{"formula": "orthorhombic TiSi", "sg": "Pnma", "case": "randomly placed Ti vacancies, 24% of Ti sites, equivalent to 12.0 per 100 total lattice sites, no thermal vibrations, isotropic average", "xc": "LDA + Kubo-Greenwood on PBEsol geometries", "remark": "not checked against measurements; may be somewhat high, as the method gives the perfect crystal a resistivity too; the host has few or slow carriers, so it may be off severalfold", "ρ_res [μΩ-cm]": 202, "specific residual resistivity of the defects ρ_0/c [μΩ cm per % of sites]": 17}
{"formula": "freestanding ZrO2 membrane with (011) faces and 7 cation layers, derived from the monoclinic P21/c polymorph", "case": "zero adsorbate coverage", "xc": "r2SCAN+rVV10", "remark": "not checked against measurements; the k-mesh can miss a band edge", "electron affinity from the bulk band edge for the surface with the higher vacuum level [eV]": 2.54, "electron affinity E_vac − E_C (bulk E_C, lower of the two faces' vacuum levels) [eV]": 2.14}
{"formula": "Ga/Nb co-substituted Pca2₁ Hf0.5Zr0.5O2 (Ga on 12.5% of cation sites, Nb on 12.5% of cation sites)", "case": "all stresses relaxed to zero, one SQS model Hf12Zr12Ga4Nb4O64, homogeneous (not domain-wall) switching with polar and spacer layers swapped", "xc": "HSE06 on r2SCAN+rVV10 geometries", "remark": "not checked against measurements; may be too low, as this method's own top may lie elsewhere; another path to the same state is lower", "ferroelectric switching energy barrier [meV per formula unit]": 2.3}
{"formula": "gas-phase dissociative electron attachment e⁻ + SnMe3(acac) → SnMe2(acac) + CH3⁻", "case": "acac: acetylacetonato", "xc": "B2GP-PLYP-D3(BJ)//ωB97X-D3(BJ)", "remark": "not checked against measurements", "minimum energy thermochemically required for the reaction at 0 K [eV]": 2.81}
{"formula": "amorphous oxide of Ga and Zn in the atomic ratio 1:2", "case": "Zn atom (neighbours O at 1.92, 1.95, 2.00 and 2.12 Å; nearest metal Zn at 2.77 Å; 5.04 Å from the defect) at an O vacancy (charge +1; the missing O was bonded to 1 Ga and 3 Zn; nearest metals Ga at 2.0 Å, Zn at 2.1 Å, Zn at 2.3 Å, Zn at 2.4 Å and Zn at 3.5 Å)", "xc": "DFT (r2SCAN)", "remark": "a learned potential made the glass; this form is never the stable one in HSE06", "local s spin magnetization inside the PAW sphere [electrons]": 0.004, "n_p↑ − n_p↓ within the atomic PAW sphere [electrons]": 0.003, "spin-up minus spin-down d occupation in the atom's PAW sphere [electrons]": 0.001}
{"formula": "amorphous InGaZnO_x (In/Ga/Zn molar ratio 1/1/4)", "case": "O atom (bonded to 1 In and 3 Zn; 3.31 Å from the defect) at an O vacancy holding one H (charge +1; as H on metal; the missing O was bonded to 4 Zn; nearest metals Zn at 2.0 Å, Zn at 2.0 Å, Zn at 2.0 Å, Zn at 3.0 Å and Zn at 3.4 Å)", "xc": "HSE06 on r2SCAN geometries", "remark": "such values missed their lab check; a learned potential made the glass", "oxygen-17 quadrupolar coupling C_Q [MHz]": -1.66}
{"formula": "bare monoclinic HfO2(-111)", "case": "Hf atom (bonded to 4 N, and to 2 O of the surface) of intact adsorbed Hf(NEtMe)4, coverage 0.76 per nm²", "xc": "HSE06 ΔSCF on r2SCAN+rVV10 geometries", "remark": "its lab check passed, but had no case like this; less sure for a transition metal in a compound", "ΔE_B(Hf 4f7/2) relative to the substrate line [eV]": -0.91}
{"formula": "SOCl2/(2×2)-O/Ru(0001) with a quarter monolayer of hcp-site O", "case": "adsorbed as the whole molecule, 0.99 per square nanometre", "xc": "rev-vdW-DF2", "remark": "at best metastable, as a reacted form is lower in r2SCAN+rVV10", "d_min(O_ads-Ru_surf) [Å]": 2.21}
{"formula": "CF2 adsorbed on Si(100)-(2×1), with one F on each dimer atom", "case": "coverage 0.85 per nm², reacted: its C on 2 Si, inserted into a surface bond, and in the surface 1 Si-Si bond opened", "xc": "HSE06-D3//r2SCAN+rVV10", "remark": "not checked against measurements; other products may be lower", "E_ads for reactive adsorption from the gas phase (negative if exothermic) [eV]": -2.49}
{"formula": "bare TiN(100) surface", "case": "reaction [C4H7O]* + Ru(tmm)(CO)3 → [C4H7O]Ru(tmm)(CO)2* + CO (Ru(tmm)(CO)3 = tricarbonyl(trimethylenemethane)ruthenium) at a full inhibitor layer of butanal (bound by butanal → C4H7O* + ½ H2; 5.6 per nm²), less one molecule per cell,, supercell area of 1.78 nm²", "xc": "r2SCAN+rVV10", "remark": "not checked against measurements", "reaction energy from the separated reactants to the separated products [eV]": 1.89}
{"formula": "amorphous InGaZnO4", "case": "In atom (bonded to 6 O at 2.10 to 2.43 Å) (the lower in coupling of 2 such), defect-free, quenched sample 6", "xc": "DFT (r2SCAN)", "remark": "such values missed their lab check, which had only other elements; a learned potential made the glass", "¹¹⁵In nuclear quadrupole coupling constant (C_Q) [MHz]": -167, "electric field gradient asymmetry parameter": 0.79}
{"formula": "B-Ta2O5", "sg": "C2/c", "case": "interstitial W, in the growth that favours it most, with chemical potentials relative to the elements of 0 eV for W", "xc": "r2SCAN with HSE06 band edges", "remark": "a lower state may be missing; not checked against measurements", "formation energy (charge +3, Fermi level at VBM) [eV]": -7.55, "formation energy (charge +2, Fermi level at VBM) [eV]": -4.46, "formation energy (charge +1, Fermi level at VBM) [eV]": -1.01, "formation energy (charge 0, Fermi level at VBM) [eV]": 2.65}
{"formula": "hexagonal TaN", "sg": "P-6m2", "case": "He trapped at a vacancy of Ta, He adjacent to 6 N and 8 Ta", "xc": "PBEsol on rescaled r2SCAN geometries", "remark": "not checked against measurements", "vacancy trapping energy of interstitial helium neglecting zero-point energy (positive when trapping is favorable) [eV]": 3.92, "trapping energy of interstitial helium at the vacancy (positive if trapping is favourable, including r2SCAN zero-point energy) [eV]": 3.99}
{"formula": "cubic GaSb", "sg": "F-43m", "case": "slip by 1/6[11-2] on (111), glide set, 3% tensile strain normal to the slip plane, including the work done against the constant normal stress", "xc": "DFT (r2SCAN)", "remark": "not checked against measurements", "unstable stacking-fault energy, relaxed only along the normal [mJ/m²]": 1004, "position of the unstable stacking fault as a fraction of the slip vector (normal relaxation only)": 0.5, "maximum restoring stress, relaxation along the plane normal only [GPa]": 13.82, "GSFE at full slip (normal relaxation only) [mJ/m²]": 46.8}
{"formula": "wurtzite Ga0.75Sc0.25N doped with 4.17% In on the cation sites", "case": "no applied stress, one SQS realization with cell contents Ga34Sc12In2N48", "xc": "DFT (PBEsol)", "remark": "not checked against measurements", "electromechanical coupling coefficient k_t² [%]": 6.9}
{"formula": "amorphous InGaZnO_x (In/Ga/Zn molar ratio 3/1/2)", "case": "O atom (bonded to 3 In; 3.55 Å from the defect) at interstitial H (charge -1; as H on metal; nearest metals In at 1.7 Å, Zn at 2.4 Å, Zn at 2.4 Å, Zn at 2.5 Å and In at 2.8 Å)", "xc": "DFT (r2SCAN)", "remark": "not checked against measurements; a learned potential made the glass; usually not the lowest form at this charge; without the cell's charged background, about 0.2 eV higher per unit of positive charge; with the core hole its sign may differ", "initial-state oxygen 1s core-electron binding energy minus its mean value in the film without defects [eV]": -0.01, "initial-state O 1s core-level binding energy shift relative to the same atom in the defect-free structure [eV]": 0.08}